Relaxed structures from a DFT study of interstitial Cu at the Ga core of the 30° Shockley partial in GaP (F-43m)

They can include metastable forms and reference structures, such as a clean host or a free molecule. Learned potentials proposed many of the starting structures, and made any amorphous part.

The defect in the perfect supercell (CuGa288P288, charge +1), relaxed in r2SCAN:
577
Lattice="20.0321 -18.8864 0 20.0321 18.8864 0 0 0 15.4207" pbc="T T T"
P 20.035 -16.527 0.003
Ga 22.261 -15.741 0.003
P 15.583 -13.378 0.003
P 22.26 -13.38 0.003
Ga 17.809 -12.591 0.003
Ga 24.485 -12.596 0.003
P 11.131 -10.23 0.003
P 17.807 -10.231 0.003
P 24.483 -10.233 0.003
Ga 13.357 -9.443 0.003
Ga 20.032 -9.445 0.003
Ga 26.707 -9.45 0.001
P 13.356 -7.084 0.003
P 20.031 -7.084 0.003
P 26.708 -7.087 0.001
Ga 8.906 -6.297 0.003
Ga 15.581 -6.297 0.003
Ga 22.254 -6.297 0.001
P 8.905 -3.937 0.003
P 15.581 -3.937 0.003
P 22.254 -3.936 0.003
P 35.62 -3.936 0.001
Ga 11.131 -3.15 0.003
Ga 4.456 -3.149 0.003
Ga 17.805 -3.149 0.003
P 4.455 -0.789 0.003
P 11.131 -0.79 0.003
P 17.806 -0.788 0.003
P 24.482 -0.786 0.003
P 31.165 -0.784 0.001
P 37.843 -0.787 0.003
Ga 0.006 0 0.003
Ga 6.681 -0.003 0.003
Ga 13.356 -0.004 0.003
Ga 20.03 0 0.003
Ga 33.393 0.005 0.001
P 6.68 2.358 0.003
P 13.357 2.357 0.003
P 20.032 2.36 0.003
P 26.71 2.365 0.003
P 33.39 2.363 0.003
Ga 8.905 3.142 0.003
Ga 15.582 3.144 0.003
Ga 22.257 3.149 0.003
Ga 35.617 3.15 0.003
Ga 28.936 3.153 0.001
P 8.905 5.504 0.003
P 15.583 5.505 0.003
P 22.259 5.509 0.003
P 28.937 5.511 0.003
Ga 11.131 6.287 0.002
Ga 17.809 6.293 0.003
Ga 24.484 6.297 0.003
Ga 31.163 6.297 0.003
P 11.133 8.65 0.001
P 17.81 8.654 0.002
P 24.486 8.656 0.003
Ga 13.358 9.437 0.002
Ga 20.036 9.442 0.003
Ga 26.712 9.443 0.003
P 13.361 11.8 -0.001
P 20.037 11.802 0.003
P 26.712 11.803 0.003
Ga 15.588 12.59 0.002
Ga 22.263 12.59 0.003
P 22.262 14.95 0.003
Ga 17.815 15.74 0.002
Ga 18.924 -15.739 1.93
P 18.921 -13.379 1.931
P 25.598 -13.382 1.93
Ga 14.471 -12.59 1.93
Ga 21.147 -12.594 1.93
P 14.469 -10.231 1.931
P 21.145 -10.232 1.931
P 27.822 -10.236 1.928
Ga 10.018 -9.443 1.931
Ga 16.695 -9.444 1.931
Ga 23.369 -9.448 1.929
P 10.018 -7.084 1.931
P 16.694 -7.084 1.931
P 23.367 -7.085 1.929
P 30.059 -7.092 1.916
Ga 12.244 -6.297 1.931
Ga 18.918 -6.297 1.93
Ga 25.588 -6.301 1.922
Ga 32.282 -6.301 1.922
P 5.568 -3.936 1.931
P 12.243 -3.937 1.931
P 18.918 -3.936 1.931
P 25.585 -3.939 1.93
P 32.286 -3.941 1.916
Ga 7.793 -3.15 1.931
Ga 14.468 -3.15 1.931
Ga 21.14 -3.147 1.929
Ga 27.789 -3.124 1.877
Ga 34.513 -3.142 1.924
P 1.117 -0.788 1.93
P 7.793 -0.79 1.931
P 14.469 -0.789 1.931
P 21.144 -0.787 1.931
P 27.822 -0.775 1.93
P 34.505 -0.785 1.928
Ga 3.344 -0.002 1.931
Ga 10.018 -0.004 1.931
Ga 16.693 -0.002 1.931
Ga 23.366 0.003 1.929
Ga 30.05 0.01 1.922
Ga 36.734 0.003 1.929
P 3.341 2.359 1.931
P 10.018 2.357 1.93
P 16.695 2.359 1.931
P 23.37 2.362 1.931
P 30.05 2.366 1.929
P 36.729 2.362 1.93
Ga 5.567 3.143 1.93
Ga 12.244 3.141 1.93
Ga 18.919 3.147 1.931
Ga 25.594 3.152 1.929
Ga 32.278 3.152 1.929
P 12.245 5.503 1.929
P 18.921 5.507 1.931
P 25.598 5.51 1.931
P 32.276 5.51 1.931
Ga 7.791 6.287 1.929
Ga 14.472 6.288 1.93
Ga 21.146 6.295 1.931
Ga 27.823 6.297 1.93
P 14.473 8.651 1.928
P 21.148 8.655 1.931
P 27.824 8.656 1.931
Ga 10.015 9.429 1.924
Ga 16.7 9.439 1.93
Ga 23.374 9.443 1.931
P 16.7 11.801 1.928
P 23.374 11.803 1.931
Ga 18.928 12.589 1.93
Ga 25.6 12.59 1.931
P 18.926 14.95 1.929
Ga 21.153 15.738 1.93
Ga 28.91 -6.334 3.815
P 28.922 -3.925 3.833
P 35.623 -3.939 3.849
Ga 31.189 -3.111 3.815
P 11.137 8.648 3.849
P 13.368 11.795 3.843
P 20.035 -16.526 3.858
Ga 22.262 -15.741 3.858
P 15.583 -13.377 3.858
P 22.259 -13.38 3.858
Ga 17.81 -12.591 3.858
Ga 24.484 -12.598 3.857
P 11.131 -10.23 3.858
P 17.808 -10.231 3.858
P 24.481 -10.235 3.858
Ga 26.705 -9.457 3.853
Ga 13.357 -9.444 3.858
Ga 20.032 -9.445 3.858
P 13.356 -7.084 3.858
P 20.031 -7.084 3.858
P 26.692 -7.091 3.858
Ga 8.906 -6.297 3.858
Ga 15.581 -6.297 3.858
Ga 22.254 -6.297 3.857
P 8.905 -3.937 3.858
P 15.581 -3.937 3.858
P 22.253 -3.936 3.858
Ga 11.131 -3.15 3.858
Ga 4.456 -3.15 3.858
Ga 17.805 -3.149 3.858
Ga 24.472 -3.142 3.855
P 4.455 -0.789 3.858
P 11.131 -0.79 3.858
P 17.806 -0.788 3.858
P 24.48 -0.784 3.858
P 31.164 -0.767 3.858
P 37.843 -0.787 3.857
Ga 0.007 0 3.858
Ga 6.681 -0.004 3.858
Ga 13.356 -0.004 3.858
Ga 20.03 0 3.858
Ga 26.7 0.01 3.855
Ga 33.398 0.01 3.853
P 6.679 2.357 3.858
P 13.357 2.357 3.858
P 20.032 2.36 3.858
P 26.709 2.366 3.858
P 33.391 2.366 3.858
Ga 8.905 3.14 3.858
Ga 15.582 3.144 3.858
Ga 22.256 3.149 3.858
Ga 28.935 3.153 3.857
Ga 35.619 3.151 3.857
P 8.905 5.503 3.857
P 15.583 5.505 3.858
P 22.259 5.509 3.858
P 28.937 5.51 3.858
Ga 11.132 6.28 3.856
Ga 17.809 6.292 3.858
Ga 24.484 6.297 3.858
Ga 31.163 6.297 3.858
P 17.81 8.654 3.858
P 24.486 8.656 3.858
Ga 13.365 9.43 3.857
Ga 20.037 9.441 3.858
Ga 26.712 9.443 3.858
P 20.037 11.802 3.858
P 26.712 11.803 3.858
Ga 15.597 12.586 3.857
Ga 22.263 12.59 3.858
P 22.262 14.95 3.858
Ga 17.822 15.741 3.856
Ga 18.925 -15.738 5.786
P 18.922 -13.378 5.786
P 25.596 -13.383 5.786
Ga 14.471 -12.59 5.786
Ga 21.147 -12.593 5.786
P 14.469 -10.23 5.786
P 21.145 -10.232 5.786
P 27.813 -10.239 5.786
Ga 10.018 -9.443 5.786
Ga 16.695 -9.444 5.786
Ga 23.369 -9.449 5.786
P 10.018 -7.084 5.786
P 16.694 -7.084 5.786
P 23.365 -7.086 5.786
P 30.05 -7.118 5.786
Ga 12.244 -6.297 5.786
Ga 18.918 -6.296 5.786
Ga 25.585 -6.301 5.786
Ga 32.328 -6.334 5.786
Cu 30.053 -4.725 5.788
P 5.567 -3.936 5.786
P 12.243 -3.937 5.786
P 18.918 -3.936 5.786
P 25.578 -3.941 5.786
P 32.308 -3.924 5.786
Ga 7.793 -3.15 5.786
Ga 14.468 -3.15 5.786
Ga 21.14 -3.147 5.786
Ga 27.771 -3.111 5.787
Ga 34.57 -3.124 5.786
P 1.117 -0.788 5.786
P 7.793 -0.789 5.786
P 14.469 -0.789 5.786
P 21.143 -0.787 5.786
P 27.822 -0.767 5.786
P 34.505 -0.775 5.786
Ga 3.343 -0.002 5.786
Ga 10.018 -0.005 5.786
Ga 16.694 -0.002 5.786
Ga 23.365 0.004 5.786
Ga 30.049 0.013 5.786
Ga 36.739 0.006 5.786
P 3.341 2.358 5.786
P 10.018 2.357 5.786
P 16.695 2.359 5.786
P 23.37 2.362 5.786
P 30.05 2.368 5.786
P 36.73 2.364 5.786
Ga 5.567 3.141 5.786
Ga 12.244 3.141 5.786
Ga 18.919 3.146 5.786
Ga 25.594 3.152 5.786
Ga 32.279 3.152 5.786
P 12.245 5.504 5.786
P 18.921 5.507 5.786
P 25.598 5.51 5.786
P 32.276 5.51 5.786
Ga 7.789 6.281 5.786
Ga 14.472 6.288 5.786
Ga 21.147 6.295 5.786
Ga 27.823 6.297 5.786
P 14.473 8.651 5.786
P 21.148 8.655 5.786
P 27.824 8.656 5.786
Ga 10.018 9.369 5.786
Ga 16.701 9.438 5.786
Ga 23.374 9.443 5.786
P 16.7 11.8 5.786
P 23.374 11.803 5.786
Ga 18.928 12.59 5.786
Ga 25.6 12.59 5.786
P 18.925 14.95 5.786
Ga 21.153 15.738 5.786
P 20.035 -16.526 7.714
Ga 22.262 -15.742 7.714
P 15.583 -13.377 7.714
P 22.259 -13.38 7.714
Ga 17.809 -12.591 7.714
Ga 24.484 -12.598 7.715
P 11.131 -10.23 7.714
P 17.808 -10.231 7.714
P 24.481 -10.235 7.714
Ga 26.704 -9.457 7.719
Ga 13.357 -9.444 7.714
Ga 20.032 -9.445 7.714
P 13.356 -7.084 7.714
P 20.031 -7.084 7.714
P 26.692 -7.091 7.714
Ga 8.906 -6.297 7.714
Ga 15.581 -6.297 7.714
Ga 22.254 -6.297 7.715
P 8.905 -3.937 7.714
P 15.581 -3.936 7.714
P 22.253 -3.936 7.714
P 28.921 -3.925 7.74
P 35.623 -3.939 7.723
Ga 11.131 -3.15 7.714
Ga 4.456 -3.15 7.714
Ga 17.805 -3.149 7.714
Ga 24.471 -3.142 7.717
P 4.455 -0.789 7.714
P 11.131 -0.79 7.714
P 17.807 -0.788 7.714
P 24.48 -0.785 7.714
P 31.164 -0.767 7.714
P 37.843 -0.787 7.714
Ga 0.007 0 7.714
Ga 6.681 -0.004 7.714
Ga 13.356 -0.004 7.714
Ga 20.03 0 7.714
Ga 26.7 0.01 7.717
Ga 33.398 0.01 7.719
P 6.679 2.357 7.714
P 13.357 2.358 7.714
P 20.032 2.36 7.714
P 26.709 2.366 7.714
P 33.391 2.366 7.714
Ga 8.905 3.14 7.714
Ga 15.582 3.144 7.714
Ga 22.257 3.149 7.714
Ga 28.935 3.153 7.715
Ga 35.619 3.151 7.715
P 8.905 5.504 7.714
P 15.583 5.505 7.714
P 22.259 5.508 7.714
P 28.937 5.51 7.714
Ga 11.132 6.28 7.716
Ga 17.809 6.292 7.714
Ga 24.484 6.297 7.714
Ga 31.163 6.297 7.714
P 11.136 8.648 7.723
P 17.81 8.654 7.714
P 24.486 8.656 7.714
Ga 13.365 9.43 7.715
Ga 20.037 9.441 7.714
Ga 26.712 9.443 7.714
P 13.368 11.795 7.729
P 20.036 11.802 7.714
P 26.712 11.803 7.714
Ga 15.597 12.586 7.715
Ga 22.263 12.59 7.714
P 22.262 14.95 7.714
Ga 17.822 15.741 7.716
Ga 28.91 -6.334 7.758
Ga 31.189 -3.11 7.758
Ga 18.924 -15.739 9.642
P 18.921 -13.379 9.641
P 25.598 -13.382 9.642
Ga 14.471 -12.59 9.642
Ga 21.147 -12.594 9.642
P 14.469 -10.23 9.641
P 21.145 -10.232 9.641
P 27.822 -10.236 9.644
Ga 10.018 -9.443 9.641
Ga 16.695 -9.444 9.641
Ga 23.369 -9.448 9.643
P 10.018 -7.084 9.641
P 16.694 -7.084 9.641
P 23.367 -7.086 9.643
Ga 12.244 -6.297 9.641
Ga 18.918 -6.297 9.642
Ga 25.588 -6.301 9.65
Ga 32.282 -6.301 9.65
P 5.567 -3.936 9.641
P 12.243 -3.937 9.641
P 18.918 -3.936 9.641
P 25.585 -3.939 9.642
Ga 7.793 -3.15 9.641
Ga 14.468 -3.15 9.641
Ga 21.14 -3.147 9.643
Ga 34.513 -3.142 9.648
P 1.117 -0.788 9.642
P 7.793 -0.789 9.641
P 14.469 -0.789 9.641
P 21.144 -0.787 9.641
P 27.823 -0.775 9.642
P 34.505 -0.785 9.644
Ga 3.343 -0.002 9.641
Ga 10.018 -0.004 9.641
Ga 16.694 -0.002 9.641
Ga 23.366 0.003 9.643
Ga 30.05 0.011 9.65
Ga 36.734 0.003 9.642
P 3.341 2.359 9.641
P 10.018 2.357 9.642
P 16.695 2.359 9.641
P 23.371 2.362 9.641
P 30.05 2.366 9.642
P 36.729 2.362 9.642
Ga 5.567 3.143 9.642
Ga 12.244 3.141 9.642
Ga 18.919 3.147 9.641
Ga 25.594 3.152 9.643
Ga 32.278 3.152 9.643
P 12.245 5.503 9.643
P 18.921 5.507 9.641
P 25.598 5.51 9.641
P 32.276 5.51 9.641
Ga 7.791 6.287 9.642
Ga 14.471 6.289 9.642
Ga 21.146 6.295 9.641
Ga 27.823 6.297 9.642
P 14.473 8.651 9.644
P 21.148 8.655 9.641
P 27.824 8.656 9.641
Ga 10.015 9.43 9.648
Ga 16.7 9.439 9.642
Ga 23.374 9.443 9.641
P 16.7 11.801 9.644
P 23.374 11.803 9.641
Ga 18.927 12.589 9.642
Ga 25.6 12.59 9.641
P 18.926 14.95 9.643
Ga 21.153 15.738 9.642
P 30.058 -7.092 9.656
P 32.286 -3.941 9.656
Ga 27.789 -3.123 9.696
P 20.035 -16.527 11.569
Ga 22.261 -15.741 11.569
P 15.583 -13.378 11.569
P 22.259 -13.38 11.569
Ga 17.809 -12.591 11.569
Ga 24.485 -12.596 11.569
P 11.131 -10.23 11.569
P 17.807 -10.231 11.569
P 24.483 -10.234 11.569
Ga 13.357 -9.443 11.569
Ga 20.032 -9.445 11.569
Ga 26.707 -9.45 11.571
P 13.356 -7.084 11.569
P 20.031 -7.084 11.569
P 26.708 -7.087 11.571
Ga 8.906 -6.297 11.569
Ga 15.581 -6.297 11.569
Ga 22.254 -6.297 11.57
Ga 28.93 -6.301 11.576
P 8.905 -3.937 11.569
P 15.581 -3.936 11.569
P 22.254 -3.936 11.569
P 28.942 -3.939 11.576
P 35.62 -3.936 11.571
Ga 11.131 -3.15 11.569
Ga 4.456 -3.149 11.569
Ga 17.805 -3.149 11.569
Ga 24.474 -3.144 11.574
Ga 31.165 -3.141 11.576
P 4.455 -0.789 11.569
P 11.131 -0.79 11.569
P 17.807 -0.788 11.569
P 24.482 -0.786 11.569
P 31.165 -0.784 11.571
P 37.843 -0.787 11.569
Ga 0.006 0 11.569
Ga 6.681 -0.003 11.569
Ga 13.356 -0.004 11.569
Ga 20.03 0 11.569
Ga 26.703 0.008 11.574
Ga 33.393 0.005 11.571
P 6.679 2.358 11.569
P 13.357 2.357 11.569
P 20.032 2.36 11.569
P 26.71 2.365 11.569
P 33.39 2.363 11.569
Ga 8.905 3.142 11.569
Ga 15.582 3.144 11.569
Ga 22.257 3.149 11.569
Ga 35.617 3.15 11.569
Ga 28.936 3.153 11.57
P 8.905 5.504 11.569
P 15.583 5.505 11.569
P 22.259 5.509 11.569
P 28.937 5.511 11.569
Ga 11.131 6.287 11.57
Ga 17.809 6.293 11.569
Ga 24.484 6.297 11.569
Ga 31.163 6.297 11.569
P 11.133 8.65 11.571
P 17.81 8.654 11.569
P 24.486 8.656 11.569
Ga 13.358 9.437 11.57
Ga 20.036 9.442 11.569
Ga 26.712 9.443 11.569
P 13.361 11.8 11.572
P 20.037 11.802 11.569
P 26.712 11.803 11.569
Ga 15.588 12.59 11.57
Ga 22.263 12.59 11.569
P 22.262 14.95 11.569
Ga 17.815 15.74 11.57
Ga 18.924 -15.739 13.496
P 18.921 -13.379 13.496
P 25.598 -13.381 13.496
Ga 14.47 -12.59 13.496
Ga 21.147 -12.593 13.496
P 14.469 -10.231 13.496
P 21.145 -10.232 13.496
P 27.823 -10.235 13.496
Ga 10.018 -9.443 13.496
Ga 16.695 -9.444 13.496
Ga 23.369 -9.447 13.496
P 10.018 -7.083 13.496
P 16.694 -7.084 13.496
P 23.369 -7.085 13.496
P 30.051 -7.087 13.496
Ga 12.244 -6.297 13.496
Ga 18.918 -6.297 13.496
Ga 25.591 -6.297 13.496
Ga 32.276 -6.297 13.496
P 5.568 -3.936 13.496
P 12.243 -3.937 13.496
P 18.918 -3.936 13.496
P 25.595 -3.936 13.496
P 32.28 -3.936 13.496
Ga 7.794 -3.15 13.496
Ga 14.468 -3.15 13.496
Ga 21.14 -3.147 13.496
Ga 27.816 -3.143 13.496
Ga 34.507 -3.145 13.496
P 1.117 -0.788 13.496
P 7.793 -0.789 13.496
P 14.469 -0.789 13.496
P 21.144 -0.787 13.496
P 27.823 -0.785 13.496
P 34.504 -0.786 13.496
Ga 3.343 -0.002 13.496
Ga 10.018 -0.004 13.496
Ga 16.694 -0.002 13.496
Ga 23.366 0.003 13.496
Ga 30.048 0.006 13.496
Ga 36.732 0.002 13.496
P 3.341 2.359 13.496
P 10.018 2.357 13.496
P 16.695 2.359 13.496
P 23.371 2.362 13.496
P 30.05 2.363 13.496
P 36.729 2.361 13.496
Ga 5.567 3.143 13.496
Ga 12.244 3.142 13.496
Ga 18.919 3.146 13.496
Ga 25.594 3.152 13.496
Ga 32.277 3.151 13.496
P 12.245 5.504 13.496
P 18.921 5.507 13.496
P 25.598 5.511 13.496
P 32.276 5.509 13.496
Ga 7.791 6.289 13.496
Ga 14.47 6.29 13.496
Ga 21.146 6.295 13.496
Ga 27.823 6.298 13.496
P 14.472 8.653 13.496
P 21.148 8.655 13.496
P 27.824 8.657 13.496
Ga 10.016 9.436 13.496
Ga 16.698 9.44 13.496
Ga 23.374 9.443 13.496
P 16.698 11.802 13.496
P 23.374 11.803 13.496
Ga 18.925 12.59 13.496
Ga 25.6 12.59 13.496
P 18.925 14.951 13.496
Ga 21.152 15.738 13.496
Ga 28.93 -6.301 15.417
P 28.942 -3.939 15.417
Ga 24.474 -3.144 15.418
Ga 31.165 -3.141 15.417
Ga 26.703 0.008 15.418
